When Cu10Al3ZnGa2 (Amm2) is calculated with DFT-PBEsol (remark: doubtful: the cell and its end members may not have kept one structure), the enthalpy of mixing ΔH_mix from the I4/mmm end members Cu5Zn2Ga and Cu5Al2Ga is -3.910 meV per atom.